Relaxed structures from a DFT study of W on Si's site near the interface of pseudomorphic Si0.75Ge0.25 on Si(001)

They can include metastable forms and reference structures, such as a clean host or a free molecule. Learned potentials proposed many of the starting structures, and made any amorphous part.

A periodic cell (Ge30Si209W, charge +1, net moment 1 μB), relaxed in r2SCAN:
240
Lattice="12.174 0 0 0 12.174 0 0 0 32.9198" pbc="T T T"
Si 7.919 0.601 0.691
Si 11.569 1.856 0.696
Si 3.044 3.035 0.715
Si 6.686 4.288 0.694
Ge 10.35 5.476 0.716
Si 1.835 6.686 0.712
Si 5.475 7.927 0.71
Ge 9.126 9.136 0.716
Ge 0.634 10.311 0.694
Si 4.274 11.567 0.718
Ge 0.015 0.029 2.09
Si 3.663 1.219 2.084
Ge 7.313 2.447 2.087
Si 10.973 3.638 2.108
Si 2.411 4.855 2.066
Si 6.109 6.112 2.06
Si 9.753 7.312 2.12
Si 1.233 8.484 2.109
Si 4.859 9.742 2.089
Si 8.475 10.981 2.089
Ge 4.256 5.497 3.443
Si 7.918 6.711 3.44
Si 1.869 0.609 3.467
Si 5.475 1.799 3.463
Si 9.169 3.031 3.476
Si 0.61 4.275 3.462
Si 11.586 7.893 3.475
Si 3.046 9.135 3.467
Si 6.675 10.354 3.461
Ge 10.312 11.568 3.494
Si 6.091 0.005 4.84
Si 3.616 7.322 4.844
Si 7.297 8.521 4.792
Si 10.974 9.71 4.825
Si 2.468 10.974 4.825
Si 9.726 1.247 4.891
Ge 1.216 2.436 4.868
Ge 4.874 3.629 4.88
Ge 8.537 4.881 4.855
Si 0.01 6.08 4.858
Si 7.895 0.642 6.218
Si 10.39 5.464 6.25
Si 1.83 6.682 6.227
Ge 5.488 7.883 6.207
Ge 9.14 9.083 6.2
Ge 0.623 10.362 6.218
Si 4.266 11.613 6.2
Si 11.543 1.822 6.265
Si 3.037 3.047 6.283
Si 6.715 4.253 6.263
Si 0 0.021 7.635
Si 3.66 1.223 7.619
Si 7.31 2.44 7.62
Si 10.969 3.65 7.633
Si 2.434 4.877 7.625
Si 6.086 6.055 7.627
Si 9.723 7.253 7.613
Si 1.212 8.501 7.582
Ge 4.885 9.788 7.598
Ge 8.545 10.983 7.609
Si 1.836 0.615 8.979
Si 5.483 1.853 8.977
Si 9.142 3.023 8.986
Si 0.62 4.263 8.999
Si 4.27 5.443 8.987
Si 7.914 6.649 8.975
Ge 11.556 7.918 8.994
Ge 3.015 9.142 8.999
Si 6.72 10.363 8.993
Si 10.383 11.572 9.023
Si 1.248 2.437 10.343
Si 8.508 4.838 10.341
Ge 6.12 0.029 10.376
Si 9.736 1.212 10.368
Si 4.872 3.643 10.378
Si 0.021 6.082 10.373
Ge 3.666 7.269 10.404
Ge 7.327 8.517 10.364
Si 10.957 9.761 10.411
Si 2.383 10.983 10.375
Ge 11.596 1.796 11.747
Si 3.043 3.031 11.735
Si 6.712 4.24 11.729
Ge 10.329 5.508 11.738
Si 7.958 0.624 11.788
Si 1.804 6.686 11.774
Si 5.513 7.888 11.778
Si 9.146 9.157 11.782
Si 0.615 10.341 11.772
Ge 4.23 11.576 11.764
Si 3.61 1.239 13.146
Si 7.325 2.45 13.126
Si 2.396 4.841 13.095
Si 6.169 6.076 13.105
Si 9.718 7.341 13.148
Si 1.249 8.527 13.128
Ge 10.949 3.656 13.181
Ge 4.888 9.714 13.183
Si 8.534 10.97 13.155
Si 0.012 12.137 13.165
Si 1.83 0.582 14.521
Ge 5.484 1.812 14.519
Si 9.091 3.066 14.543
Si 0.64 4.256 14.533
W 4.276 5.473 14.527
Si 7.934 6.705 14.541
Ge 11.572 7.949 14.517
Si 10.36 11.555 14.523
Si 3.026 9.125 14.552
Si 6.742 10.351 14.554
Ge 9.721 1.22 15.915
Ge 1.229 2.42 15.925
Si 8.519 4.883 15.915
Ge 0.022 6.077 15.936
Si 7.321 8.523 15.912
Si 10.951 9.773 15.93
Si 2.433 10.956 15.905
Si 6.091 12.142 15.927
Si 4.893 3.623 15.984
Si 3.648 7.349 15.963
Si 7.886 0.596 17.311
Si 11.562 1.827 17.32
Si 3.065 3.035 17.33
Si 6.723 4.27 17.307
Si 10.332 5.466 17.3
Si 1.851 6.706 17.333
Si 5.503 7.934 17.294
Si 9.137 9.132 17.285
Si 0.614 10.358 17.283
Si 4.258 11.556 17.279
Si 3.659 1.199 18.666
Si 7.314 2.437 18.666
Si 10.955 3.655 18.668
Si 2.448 4.87 18.673
Si 6.093 6.099 18.654
Si 9.742 7.307 18.651
Si 1.215 8.538 18.663
Si 4.879 9.75 18.661
Si 8.52 10.95 18.66
Si 0.003 12.172 18.661
Si 1.83 0.604 20.024
Si 5.486 1.828 20.021
Si 9.139 3.039 20.03
Si 0.615 4.265 20.021
Si 4.275 5.484 20.023
Si 7.918 6.703 20.016
Si 11.565 7.917 20.017
Si 3.05 9.137 20.017
Si 6.701 10.353 20.027
Si 10.351 11.562 20.018
Si 6.096 0.007 21.384
Si 9.746 1.214 21.384
Si 1.221 2.437 21.378
Si 4.875 3.656 21.38
Si 8.524 4.875 21.377
Si 0.003 6.093 21.378
Si 3.656 7.311 21.378
Si 7.306 8.525 21.382
Si 10.955 9.74 21.381
Si 2.439 10.957 21.384
Si 7.922 0.611 22.745
Si 11.574 1.826 22.741
Si 3.048 3.049 22.737
Si 6.703 4.263 22.74
Si 10.353 5.481 22.737
Si 1.831 6.7 22.737
Si 5.482 7.917 22.74
Si 9.133 9.133 22.743
Si 0.612 10.348 22.74
Si 4.268 11.571 22.74
Si 0.004 0.002 24.101
Si 3.655 1.224 24.097
Si 7.31 2.439 24.1
Si 10.96 3.656 24.097
Si 2.437 4.875 24.096
Si 6.089 6.09 24.098
Si 9.742 7.307 24.099
Si 1.219 8.525 24.1
Si 4.873 9.745 24.098
Si 8.525 10.96 24.104
Si 1.832 0.614 25.458
Si 5.484 1.829 25.456
Si 9.137 3.046 25.46
Si 0.613 4.266 25.457
Si 4.265 5.481 25.456
Si 7.918 6.697 25.458
Si 11.569 7.915 25.459
Si 3.048 9.136 25.456
Si 6.699 10.35 25.46
Si 10.354 11.569 25.462
Si 6.087 0.004 26.818
Si 9.743 1.223 26.822
Si 1.22 2.442 26.818
Si 4.872 3.656 26.815
Si 8.523 4.871 26.819
Si 0.001 6.091 26.82
Si 3.654 7.31 26.813
Si 7.309 8.524 26.817
Si 10.96 9.743 26.82
Si 2.439 10.963 26.817
Si 7.914 0.612 28.177
Si 11.572 1.833 28.18
Si 3.05 3.049 28.176
Si 6.697 4.261 28.178
Si 10.35 5.478 28.178
Si 1.832 6.702 28.175
Si 5.483 7.913 28.171
Si 9.135 9.135 28.178
Si 0.616 10.353 28.175
Si 4.264 11.57 28.179
Si 0.008 0.006 29.535
Si 3.655 1.226 29.54
Si 7.301 2.436 29.54
Si 10.959 3.658 29.545
Si 2.439 4.878 29.534
Si 6.081 6.088 29.534
Si 9.736 7.306 29.533
Si 1.224 8.529 29.535
Si 4.875 9.74 29.529
Si 8.523 10.964 29.538
Si 1.833 0.613 30.899
Si 5.479 1.83 30.907
Si 9.129 3.042 30.898
Si 0.621 4.268 30.896
Si 4.261 5.483 30.903
Si 7.908 6.699 30.889
Si 11.569 7.911 30.884
Si 3.058 9.128 30.894
Si 6.696 10.352 30.893
Si 10.356 11.576 30.891
Si 8.498 4.87 32.243
Si 7.278 8.519 32.247
Si 10.955 9.74 32.226
Si 2.475 10.965 32.245
Si 6.088 0.001 32.263
Si 9.745 1.222 32.264
Si 1.223 2.443 32.26
Si 4.86 3.658 32.269
Si 0.022 6.101 32.25
Si 3.652 7.308 32.27

A periodic cell (Ge30Si209W, charge +2), relaxed in r2SCAN:
240
Lattice="12.174 0 0 0 12.174 0 0 0 32.9198" pbc="T T T"
Si 7.926 0.602 0.694
Si 11.573 1.857 0.696
Si 3.048 3.033 0.714
Si 6.691 4.29 0.696
Ge 10.355 5.481 0.721
Si 1.839 6.687 0.713
Si 5.48 7.927 0.712
Ge 9.132 9.138 0.719
Ge 0.639 10.311 0.694
Si 4.282 11.565 0.72
Ge 0.029 0.03 2.089
Si 3.675 1.218 2.083
Ge 7.327 2.449 2.089
Si 10.985 3.639 2.108
Si 2.423 4.854 2.064
Si 6.124 6.113 2.063
Si 9.77 7.318 2.127
Si 1.247 8.486 2.112
Si 4.876 9.741 2.095
Si 8.49 10.983 2.093
Ge 4.266 5.5 3.44
Si 7.933 6.715 3.445
Si 1.881 0.613 3.467
Si 5.486 1.803 3.462
Si 9.183 3.037 3.48
Si 0.621 4.28 3.462
Si 11.602 7.906 3.485
Si 3.058 9.139 3.47
Si 6.693 10.355 3.469
Ge 10.327 11.576 3.499
Si 6.11 0.009 4.841
Si 3.634 7.323 4.844
Si 7.329 8.522 4.804
Si 11.001 9.727 4.84
Si 2.485 10.979 4.828
Si 9.75 1.255 4.896
Ge 1.236 2.44 4.867
Ge 4.89 3.632 4.878
Ge 8.561 4.886 4.859
Si 0.029 6.085 4.859
Si 7.913 0.651 6.214
Si 1.847 6.689 6.228
Ge 5.506 7.888 6.203
Ge 9.176 9.084 6.218
Ge 0.647 10.391 6.241
Si 4.28 11.624 6.198
Si 11.57 1.833 6.272
Si 3.052 3.058 6.284
Si 6.732 4.259 6.257
Si 10.415 5.469 6.258
Si 3.677 1.233 7.621
Si 7.332 2.448 7.615
Si 11.008 3.658 7.643
Si 2.454 4.885 7.63
Si 6.111 6.059 7.622
Si 9.78 7.251 7.638
Si 1.228 8.506 7.584
Ge 4.907 9.793 7.591
Ge 8.578 10.995 7.605
Si 0.04 0.057 7.67
Si 1.875 0.679 9.03
Si 5.503 1.856 8.966
Si 9.172 3.018 8.972
Si 0.653 4.279 9.029
Si 4.291 5.455 8.983
Si 7.941 6.654 8.964
Ge 11.618 7.904 9.044
Ge 3.023 9.172 8.984
Si 6.737 10.385 8.971
Si 10.408 11.584 9.027
Si 8.568 4.841 10.316
Ge 7.359 8.536 10.33
Ge 6.146 0.041 10.369
Si 9.778 1.226 10.372
Si 1.326 2.516 10.433
Si 4.886 3.647 10.371
Ge 3.657 7.281 10.386
Si 10.974 9.761 10.411
Si 2.393 11 10.375
Si 0.117 6.07 10.458
Si 6.767 4.198 11.665
Ge 10.364 5.504 11.742
Si 5.503 7.96 11.705
Ge 4.243 11.597 11.743
Si 7.987 0.628 11.775
Ge 11.635 1.821 11.754
Si 9.146 9.164 11.772
Si 0.616 10.358 11.764
Si 3.129 3.164 11.868
Si 1.929 6.643 11.902
Si 6.05 6.044 12.917
Si 3.625 1.254 13.141
Si 7.389 2.46 13.12
Si 9.625 7.306 13.117
Si 1.192 8.515 13.112
Si 8.536 10.969 13.148
Ge 11.075 3.695 13.195
Ge 4.867 9.727 13.173
Si 0.019 12.145 13.164
Si 2.876 5.016 13.454
Si 1.831 0.602 14.514
Ge 5.536 1.749 14.479
Si 9.168 3.084 14.531
Si 0.812 4.325 14.538
Si 7.789 6.659 14.542
Ge 11.489 7.933 14.509
Si 2.956 9.187 14.51
Si 6.726 10.343 14.53
Si 10.355 11.559 14.514
W 4.905 5.688 14.988
Ge 9.715 1.218 15.907
Ge 1.205 2.429 15.916
Si 4.749 3.494 15.906
Si 8.499 4.868 15.894
Ge 12.159 6.069 15.922
Si 3.444 7.358 15.883
Si 7.291 8.518 15.895
Si 10.921 9.769 15.919
Si 2.398 10.981 15.912
Si 6.091 12.109 15.932
Si 6.634 4.302 17.216
Si 5.448 7.845 17.2
Si 7.874 0.585 17.297
Si 11.536 1.826 17.32
Si 10.297 5.463 17.3
Si 9.11 9.125 17.276
Si 0.579 10.356 17.276
Si 4.234 11.544 17.266
Si 2.997 2.994 17.375
Si 1.762 6.699 17.375
Si 7.233 2.431 18.604
Si 6.051 6.079 18.643
Si 9.714 7.304 18.644
Si 4.811 9.694 18.602
Si 3.635 1.161 18.687
Si 10.92 3.651 18.659
Si 2.416 4.86 18.682
Si 1.172 8.553 18.681
Si 8.49 10.936 18.651
Si 12.147 12.166 18.657
Si 1.79 0.588 20.03
Si 5.454 1.814 20.019
Si 9.07 3.047 19.985
Si 0.573 4.256 20.026
Si 4.24 5.471 20.027
Si 7.886 6.692 20.002
Si 11.524 7.91 20.024
Si 3.017 9.123 20.018
Si 6.653 10.306 19.979
Si 10.316 11.552 20.011
Si 9.694 1.213 21.351
Si 1.191 2.427 21.377
Si 4.849 3.642 21.38
Si 8.489 4.865 21.365
Si 12.15 6.087 21.38
Si 3.631 7.3 21.38
Si 7.276 8.51 21.37
Si 10.927 9.737 21.383
Si 2.418 10.946 21.386
Si 6.062 12.145 21.354
Si 7.886 0.587 22.723
Si 11.527 1.822 22.722
Si 3.019 3.038 22.736
Si 6.675 4.253 22.737
Si 10.32 5.47 22.73
Si 1.805 6.691 22.738
Si 5.458 7.905 22.738
Si 9.101 9.123 22.735
Si 0.586 10.337 22.738
Si 4.244 11.562 22.736
Si 3.637 1.215 24.095
Si 7.286 2.42 24.086
Si 10.934 3.646 24.092
Si 2.417 4.865 24.096
Si 6.07 6.081 24.098
Si 9.718 7.297 24.092
Si 1.201 8.517 24.101
Si 4.857 9.736 24.095
Si 8.504 10.95 24.098
Si 12.151 12.172 24.087
Si 1.807 0.609 25.449
Si 5.464 1.821 25.454
Si 9.112 3.032 25.451
Si 0.591 4.256 25.453
Si 4.245 5.473 25.455
Si 7.899 6.688 25.457
Si 11.547 7.906 25.454
Si 3.031 9.13 25.454
Si 6.681 10.343 25.458
Si 10.333 11.56 25.455
Si 9.731 1.214 26.818
Si 1.208 2.434 26.815
Si 4.862 3.649 26.814
Si 8.509 4.859 26.814
Si 12.162 6.083 26.816
Si 3.644 7.304 26.812
Si 7.298 8.518 26.815
Si 10.948 9.736 26.815
Si 2.425 10.959 26.811
Si 6.076 12.172 26.816
Si 7.904 0.606 28.176
Si 11.56 1.827 28.178
Si 3.039 3.042 28.174
Si 6.686 4.255 28.177
Si 10.337 5.469 28.174
Si 1.82 6.696 28.172
Si 5.473 7.908 28.171
Si 9.124 9.13 28.176
Si 0.604 10.346 28.172
Si 4.251 11.566 28.176
Si 0.005 0 29.533
Si 3.652 1.221 29.539
Si 7.299 2.431 29.54
Si 10.956 3.652 29.543
Si 2.437 4.873 29.532
Si 6.079 6.084 29.534
Si 9.733 7.299 29.53
Si 1.221 8.524 29.533
Si 4.871 9.736 29.527
Si 8.521 10.958 29.538
Si 1.83 0.608 30.899
Si 5.477 1.827 30.907
Si 9.127 3.04 30.899
Si 0.618 4.264 30.896
Si 4.258 5.48 30.904
Si 7.905 6.697 30.89
Si 11.565 7.907 30.882
Si 3.056 9.125 30.894
Si 6.693 10.35 30.893
Si 10.353 11.573 30.891
Si 8.504 4.87 32.246
Si 0.027 6.1 32.25
Si 7.283 8.518 32.248
Si 10.961 9.737 32.226
Si 2.482 10.961 32.246
Si 9.75 1.22 32.265
Si 1.228 2.439 32.258
Si 4.866 3.656 32.269
Si 3.658 7.306 32.272
Si 6.095 12.173 32.264

A periodic cell (Ge30Si209W, charge +2), relaxed in r2SCAN:
240
Lattice="12.174 0 0 0 12.174 0 0 0 32.9198" pbc="T T T"
Si 7.905 0.596 0.691
Si 11.553 1.849 0.698
Si 3.027 3.029 0.717
Si 6.67 4.282 0.694
Ge 10.332 5.467 0.72
Si 1.819 6.681 0.714
Si 5.46 7.922 0.709
Ge 9.112 9.13 0.716
Ge 0.619 10.305 0.695
Si 4.257 11.564 0.72
Ge 12.17 0.018 2.092
Si 3.641 1.211 2.089
Ge 7.292 2.437 2.088
Si 10.949 3.623 2.115
Si 2.388 4.845 2.069
Si 6.09 6.103 2.059
Si 9.733 7.302 2.122
Si 1.214 8.475 2.113
Si 4.841 9.735 2.089
Si 8.458 10.972 2.09
Ge 4.232 5.491 3.44
Si 7.894 6.703 3.44
Si 1.841 0.606 3.475
Si 5.452 1.792 3.466
Si 9.141 3.015 3.487
Si 0.581 4.268 3.467
Si 11.561 7.885 3.479
Si 3.024 9.129 3.467
Si 6.653 10.347 3.461
Ge 10.29 11.558 3.499
Si 3.591 7.311 4.843
Si 7.27 8.51 4.791
Si 10.945 9.697 4.831
Si 2.445 10.965 4.827
Si 6.069 12.168 4.844
Si 9.693 1.224 4.905
Ge 1.176 2.427 4.88
Ge 4.845 3.62 4.879
Ge 8.506 4.869 4.855
Si 12.149 6.068 4.864
Si 7.862 0.613 6.241
Si 1.798 6.673 6.222
Ge 5.459 7.87 6.206
Ge 9.103 9.07 6.206
Ge 0.595 10.354 6.214
Si 4.242 11.604 6.199
Si 11.496 1.818 6.285
Si 3.004 3.04 6.282
Si 6.682 4.243 6.264
Si 10.347 5.457 6.259
Si 12.135 0.004 7.635
Si 3.632 1.213 7.615
Si 7.283 2.429 7.62
Si 2.397 4.867 7.621
Si 6.055 6.042 7.631
Si 9.672 7.239 7.624
Si 1.178 8.487 7.577
Ge 4.863 9.773 7.598
Ge 8.498 10.942 7.643
Si 10.901 3.646 7.657
Si 1.805 0.597 8.963
Si 5.46 1.83 8.968
Si 9.065 3.038 9.036
Si 0.575 4.259 8.99
Si 4.23 5.431 8.982
Si 7.864 6.634 9.003
Ge 11.51 7.926 8.979
Ge 2.979 9.143 8.982
Si 6.668 10.302 9.04
Si 10.343 11.561 9.029
Si 1.204 2.417 10.312
Si 12.12 6.076 10.347
Ge 6.102 0.012 10.373
Si 9.706 1.21 10.369
Si 4.862 3.631 10.366
Si 8.394 4.845 10.425
Ge 3.64 7.266 10.391
Si 10.906 9.745 10.415
Si 2.347 10.969 10.369
Ge 7.239 8.437 10.453
Ge 11.577 1.789 11.738
Si 3.032 2.966 11.669
Ge 10.274 5.513 11.741
Si 1.733 6.727 11.708
Ge 4.203 11.563 11.741
Si 7.937 0.612 11.781
Si 9.091 9.136 11.791
Si 0.569 10.337 11.761
Si 6.568 4.288 11.859
Si 5.408 7.762 11.905
Si 2.492 4.874 12.908
Si 3.621 1.228 13.138
Si 7.366 2.467 13.111
Si 1.176 8.517 13.123
Ge 11.026 3.688 13.152
Si 9.582 7.3 13.161
Ge 4.867 9.704 13.172
Si 8.518 10.964 13.156
Si 0.002 12.136 13.157
Si 5.67 5.916 13.462
Si 1.83 0.589 14.499
Ge 5.539 1.748 14.481
Si 9.153 3.085 14.539
Si 0.771 4.31 14.527
Si 7.744 6.644 14.543
Ge 11.478 7.937 14.502
Si 2.968 9.181 14.513
Si 6.726 10.335 14.546
Si 10.35 11.555 14.515
W 3.632 5.259 14.98
Ge 9.741 1.225 15.906
Ge 1.247 2.427 15.904
Si 5.094 3.618 15.898
Si 8.542 4.895 15.902
Ge 0.031 6.1 15.913
Si 3.773 7.467 15.891
Si 7.33 8.516 15.906
Si 10.946 9.776 15.922
Si 2.426 10.986 15.909
Si 6.116 12.117 15.937
Si 3.112 3.126 17.23
Si 7.909 0.598 17.305
Si 11.575 1.837 17.311
Si 10.353 5.47 17.298
Si 1.92 6.685 17.252
Si 5.553 7.973 17.338
Si 9.146 9.134 17.285
Si 0.613 10.37 17.269
Si 4.268 11.568 17.267
Si 6.803 4.278 17.354
Si 3.716 1.258 18.605
Si 9.767 7.311 18.641
Si 1.281 8.546 18.609
Si 0.023 0.012 18.651
Si 7.349 2.421 18.685
Si 10.974 3.659 18.662
Si 2.482 4.888 18.658
Si 6.116 6.108 18.665
Si 4.891 9.785 18.68
Si 8.541 10.954 18.657
Si 1.865 0.652 19.975
Si 5.506 1.841 20.021
Si 9.168 3.045 20.038
Si 0.637 4.276 20.005
Si 4.296 5.495 20.026
Si 7.949 6.711 20.021
Si 11.617 7.91 19.977
Si 3.069 9.15 20.017
Si 6.727 10.367 20.032
Si 10.373 11.572 20.011
Si 6.107 0.014 21.386
Si 9.765 1.214 21.386
Si 1.243 2.45 21.365
Si 4.891 3.663 21.382
Si 8.543 4.877 21.38
Si 0.03 6.099 21.365
Si 3.673 7.321 21.378
Si 7.327 8.531 21.381
Si 10.995 9.74 21.351
Si 2.463 10.993 21.354
Si 7.935 0.618 22.742
Si 11.593 1.834 22.733
Si 3.061 3.056 22.734
Si 6.717 4.27 22.741
Si 10.374 5.489 22.729
Si 1.847 6.708 22.735
Si 5.499 7.922 22.739
Si 9.165 9.135 22.725
Si 0.634 10.37 22.718
Si 4.279 11.577 22.736
Si 0.017 0.008 24.094
Si 3.664 1.227 24.095
Si 7.32 2.442 24.1
Si 10.975 3.66 24.091
Si 2.448 4.879 24.095
Si 6.101 6.094 24.098
Si 9.759 7.311 24.092
Si 1.235 8.539 24.085
Si 4.883 9.748 24.095
Si 8.543 10.96 24.091
Si 11.582 7.926 25.45
Si 1.839 0.617 25.456
Si 5.49 1.831 25.455
Si 9.147 3.05 25.453
Si 0.622 4.27 25.455
Si 4.273 5.484 25.455
Si 7.93 6.701 25.453
Si 3.056 9.139 25.453
Si 6.712 10.351 25.451
Si 10.363 11.573 25.455
Si 6.094 0.002 26.812
Si 9.747 1.224 26.817
Si 1.224 2.442 26.817
Si 4.875 3.655 26.814
Si 8.528 4.872 26.814
Si 0.008 6.096 26.814
Si 3.657 7.31 26.811
Si 7.314 8.524 26.813
Si 10.965 9.745 26.815
Si 2.443 10.963 26.814
Si 7.915 0.612 28.173
Si 11.572 1.833 28.178
Si 3.05 3.048 28.175
Si 6.699 4.261 28.174
Si 10.352 5.48 28.172
Si 1.833 6.702 28.174
Si 5.485 7.913 28.168
Si 9.136 9.136 28.175
Si 0.616 10.353 28.174
Si 4.266 11.569 28.175
Si 0.004 0.003 29.534
Si 3.652 1.221 29.538
Si 7.298 2.433 29.537
Si 10.956 3.656 29.542
Si 2.435 4.874 29.534
Si 6.079 6.085 29.532
Si 9.733 7.303 29.531
Si 1.22 8.525 29.535
Si 4.872 9.735 29.528
Si 8.52 10.961 29.536
Si 1.826 0.609 30.899
Si 5.472 1.827 30.906
Si 9.123 3.04 30.896
Si 0.613 4.264 30.897
Si 4.254 5.479 30.902
Si 7.901 6.696 30.888
Si 11.561 7.907 30.884
Si 3.051 9.125 30.894
Si 6.689 10.35 30.893
Si 10.349 11.573 30.891
Si 8.486 4.864 32.243
Si 7.268 8.513 32.246
Si 10.945 9.733 32.226
Si 2.464 10.958 32.245
Si 9.734 1.216 32.264
Si 1.211 2.435 32.261
Si 4.848 3.651 32.269
Si 0.009 6.094 32.253
Si 3.641 7.301 32.271
Si 6.076 12.169 32.263
